DFT results

Task: estimate the vdW-DF3-opt1 result for Zr on the Hf site in tetragonal Pt2HfScLa [I-4m2] (doped with 20% zirconium).
Answer: DOS within ~0.4 eV of E_F 0.828 states/eV per atom

Q: What does GGA-PBEsol give for a neutral vanadium vacancy (site 4 of 8) in monoclinic CoIrV2Si2 [Pm] (relative to the pure elements, supercell of 48 atoms)?
A: The E_form is 2.95 eV.